Calculated properties

Formula	System	Theory	Remark	Result
amorphous multicomponent oxide with In, Ga and Zn cations in a mole ratio of 1:4:1	O atom (bonded to 1 Ga and 2 Zn; to 2 Ga and 2 Zn without the defect; 2.79 Å from the defect) at interstitial H (charge -1; as a hydroxyl; nearest metals Ga at 2.3 Å, Ga at 2.5 Å, Ga at 2.5 Å, Ga at 2.9 Å and In at 3.3 Å)	DFT (r2SCAN)	such values missed their lab check; a learned potential made the glass; metals trap two of the electrons, and in HSE06 such forms are almost never as stable as charge +1; includes a lasting rearrangement of the glass	oxygen-17 quadrupolar coupling C_Q 4.89 MHz; η (EFG) 0.71
amorphous In-Ga-O with In:Ga = 1:1	O atom (bonded to 2 In and 1 Ga at 1.86 to 2.16 Å), defect-free, quenched sample 6	HSE06 on r²SCAN geometries	such values missed their lab check; a learned potential made the glass	oxygen-17 quadrupolar coupling C_Q -3.25 MHz
amorphous In-Ga-O with In:Ga = 2:1	O atom (bonded to 4 In at 2.12 to 2.27 Å), defect-free, quenched sample 8	HSE06 on r²SCAN geometries	such values missed their lab check; a learned potential made the glass	oxygen-17 quadrupolar coupling C_Q 3.97 MHz
amorphous Ga-Zn-O with Ga:Zn = 2:1	O atom (bonded to 1 Ga and 2 Zn at 1.84 to 1.99 Å), defect-free, quenched sample 5	HSE06 on r²SCAN geometries	such values missed their lab check; a learned potential made the glass	oxygen-17 quadrupolar coupling C_Q 5.52 MHz
amorphous In-Zn oxide (In:Zn = 1:5)	O atom (bonded to 2 In and 2 Zn; 3.12 Å from the defect) at an O vacancy (charge 0; the missing O was bonded to 1 In and 3 Zn; nearest metals In at 2.1 Å, Zn at 2.2 Å, Zn at 2.5 Å, Zn at 2.7 Å and Zn at 3.1 Å)	LAK on r²SCAN geometries	such values missed their lab check; a learned potential made the glass; it may ionize in a larger cell	oxygen-17 quadrupolar coupling C_Q 2.65 MHz
amorphous multicomponent oxide with In, Ga and Zn cations in a mole ratio of 2:3:1	O atom (bonded to 1 In, 1 Ga and 1 Zn at 1.89 to 2.11 Å), defect-free, quenched sample 6	DFT (r2SCAN)	such values missed their lab check; a learned potential made the glass	oxygen-17 quadrupolar coupling C_Q 4.82 MHz; η (EFG) 0.36
amorphous InGaZnO4 of low density (5.53 g/cm³)	O atom (bonded to 4 In; 3.55 Å from the defect) at interstitial H (charge +1; as a hydroxyl; nearest metals Ga at 2.3 Å, Zn at 2.3 Å, Zn at 2.7 Å, Ga at 2.8 Å and In at 3.0 Å)	DFT (r2SCAN)	such values missed their lab check; a learned potential made the glass; the sign means little, as η is near 1	oxygen-17 quadrupolar coupling C_Q 1.97 MHz; η (EFG) 0.99
In2O3 in the amorphous state	O atom (bonded to 4 In; 2.46 Å from the defect) at an O vacancy holding two H (charge 0; as two H on metals; the missing O was bonded to 4 In; nearest metals In at 2.1 Å, In at 2.2 Å, In at 2.4 Å, In at 2.9 Å and In at 3.9 Å)	HSE06 on r²SCAN geometries	such values missed their lab check; a learned potential made the glass	oxygen-17 quadrupolar coupling C_Q 1.91 MHz
amorphous In-Zn oxide (In:Zn = 2:1)	O atom (bonded to 2 In and 2 Zn; 2.72 Å from the defect) at interstitial H (charge -1; as H on metal; nearest metals Zn at 1.7 Å, In at 1.9 Å, In at 2.7 Å, In at 3.1 Å and In at 3.2 Å)	HSE06 on r²SCAN geometries	such values missed their lab check; a learned potential made the glass; usually not the lowest form at this charge	oxygen-17 quadrupolar coupling C_Q -3.07 MHz
amorphous In-Zn-O with In:Zn = 1:1	O atom (bonded to 3 In; 2.88 Å from the defect) at an O vacancy holding one H (charge +1; as H on metal; the missing O was bonded to 1 In and 3 Zn; nearest metals Zn at 2.0 Å, In at 2.2 Å, Zn at 2.3 Å, In at 3.0 Å and Zn at 3.1 Å)	DFT (r2SCAN)	such values missed their lab check; a learned potential made the glass; includes a lasting rearrangement of the glass	oxygen-17 quadrupolar coupling C_Q 2.56 MHz; η (EFG) 0.14
amorphous multicomponent oxide with In, Ga and Zn cations in a mole ratio of 3:1:1	O atom (bonded to 3 In at 2.11 to 2.13 Å), defect-free, quenched sample 8	DFT (r2SCAN)	such values missed their lab check; a learned potential made the glass	oxygen-17 quadrupolar coupling C_Q 4.88 MHz; η (EFG) 0.39
amorphous In-Zn-O with In:Zn = 1:3	O atom (bonded to 4 Zn; 3.71 Å from the defect) at two interstitial H from a split H2 (charge 0; as one H on metal and a hydroxyl; the metals nearest to either H are Zn at 1.6 Å, Zn at 1.7 Å, Zn at 2.5 Å, Zn at 2.5 Å and In at 2.7 Å)	DFT (r2SCAN)	such values missed their lab check; a learned potential made the glass; includes a lasting rearrangement of the glass	oxygen-17 quadrupolar coupling C_Q 2.31 MHz; η (EFG) 0.76
Ga2O3 in the amorphous state	O atom (bonded to 3 Ga; 3.19 Å from the defect) at an O vacancy (charge +2; the missing O was bonded to 3 Ga; nearest metals Ga at 1.7 Å, Ga at 2.1 Å, Ga at 2.8 Å, Ga at 3.1 Å and Ga at 3.6 Å)	HSE06 on r²SCAN geometries	such values missed their lab check; a learned potential made the glass; includes a lasting rearrangement of the glass	oxygen-17 quadrupolar coupling C_Q 2.99 MHz
amorphous In-Ga-Zn oxide (In:Ga:Zn = 1:1:2)	O atom (bonded to 1 In and 3 Zn; 3.83 Å from the defect) at interstitial H (charge -1; as a hydroxyl; nearest metals Zn at 2.4 Å, Zn at 2.5 Å, Zn at 2.5 Å, Ga at 2.5 Å and Zn at 2.9 Å)	LAK on r²SCAN geometries	such values missed their lab check; a learned potential made the glass; it may ionize in a larger cell; metals trap two of the electrons, and in HSE06 such forms are almost never as stable as charge +1	oxygen-17 quadrupolar coupling C_Q 2.20 MHz
amorphous multicomponent oxide with In, Ga and Zn cations in a mole ratio of 10:1:1	O atom (bonded to 4 In at 2.08 to 2.36 Å), defect-free, quenched sample 5	DFT (r2SCAN)	such values missed their lab check; a learned potential made the glass	oxygen-17 quadrupolar coupling C_Q 3.44 MHz; η (EFG) 0.79
amorphous multicomponent oxide with In, Ga and Zn cations in a mole ratio of 5:1:6	O atom (bonded to 4 Zn at 1.91 to 2.01 Å), defect-free, quenched sample 6	DFT (r2SCAN)	such values missed their lab check; a learned potential made the glass	oxygen-17 quadrupolar coupling C_Q 1.30 MHz; η (EFG) 0.60
amorphous multicomponent oxide with In, Ga and Zn cations in a mole ratio of 1:2:1	O atom (bonded to 2 Ga and 1 Zn at 1.85 to 1.91 Å), defect-free, quenched sample 6	DFT (r2SCAN)	such values missed their lab check; a learned potential made the glass	oxygen-17 quadrupolar coupling C_Q 4.87 MHz; η (EFG) 0.66
amorphous multicomponent oxide with In, Ga and Zn cations in a mole ratio of 3:2:1	O atom (bonded to 2 In and 1 Ga; 3.06 Å from the defect) at an O vacancy (charge 0; the missing O was bonded to 3 In and 1 Ga; nearest metals Ga at 1.6 Å, In at 2.0 Å, In at 2.6 Å, In at 2.6 Å and In at 3.6 Å)	HSE06 on r²SCAN geometries	such values missed their lab check; a learned potential made the glass	oxygen-17 quadrupolar coupling C_Q 6.36 MHz
amorphous In-Ga-O with In:Ga = 3:1	O atom (bonded to 2 In and 1 Ga; to 3 In and 1 Ga without the defect; 2.85 Å from the defect) at an O vacancy holding one H (charge +1; as H on metal; the missing O was bonded to 3 In and 1 Ga; nearest metals Ga at 1.8 Å, In at 2.2 Å, In at 2.3 Å, In at 2.8 Å and Ga at 3.4 Å)	HSE06 on r²SCAN geometries	such values missed their lab check; a learned potential made the glass	oxygen-17 quadrupolar coupling C_Q 4.09 MHz
amorphous Ga-Zn-O with Ga:Zn = 5:1	O atom (bonded to 1 Ga and 2 Zn; 3.21 Å from the defect) at an O vacancy (charge 0; the missing O was bonded to 3 Ga; nearest metals Ga at 1.5 Å, Ga at 1.8 Å, Ga at 2.4 Å, Zn at 3.2 Å and Ga at 3.5 Å)	DFT (r2SCAN)	such values missed their lab check; a learned potential made the glass	oxygen-17 quadrupolar coupling C_Q 5.92 MHz; η (EFG) 0.38
amorphous multicomponent oxide with In, Ga and Zn cations in a mole ratio of 4:1:1	O atom (bonded to 3 In and 1 Zn; 2.81 Å from the defect) at an O vacancy (charge +2; the missing O was bonded to 2 In and 1 Ga; nearest metals Ga at 2.2 Å, In at 2.3 Å, In at 2.4 Å, Zn at 3.0 Å and In at 3.0 Å)	LAK on r²SCAN geometries	such values missed their lab check; a learned potential made the glass; includes a lasting rearrangement of the glass	oxygen-17 quadrupolar coupling C_Q -2.00 MHz
amorphous In-Ga oxide (In:Ga = 1:2)	O atom (bonded to 1 In and 2 Ga; to 2 In and 2 Ga without the defect; 3.20 Å from the defect) at an O vacancy holding two H (charge 0; as two H on metals; the missing O was bonded to 2 In and 1 Ga; nearest metals Ga at 1.9 Å, Ga at 2.7 Å, In at 2.9 Å, Ga at 3.2 Å and In at 3.3 Å)	DFT (r2SCAN)	such values missed their lab check; a learned potential made the glass	oxygen-17 quadrupolar coupling C_Q 4.15 MHz; η (EFG) 0.40
amorphous In-Zn-O with In:Zn = 5:1	O atom (bonded to 3 In and 1 Zn at 2.03 to 2.39 Å), defect-free, quenched sample 4	DFT (r2SCAN)	such values missed their lab check; a learned potential made the glass	oxygen-17 quadrupolar coupling C_Q 4.52 MHz; η (EFG) 0.13
amorphous multicomponent oxide with In, Ga and Zn cations in a mole ratio of 2:1:3	O atom (bonded to 1 In, 2 Ga and 1 Zn; 3.05 Å from the defect) at an O vacancy (charge 0; the missing O was bonded to 3 In; nearest metals In at 1.9 Å, In at 2.0 Å, In at 2.6 Å, Ga at 2.7 Å and Ga at 3.2 Å)	LAK on r²SCAN geometries	such values missed their lab check; a learned potential made the glass	oxygen-17 quadrupolar coupling C_Q -1.97 MHz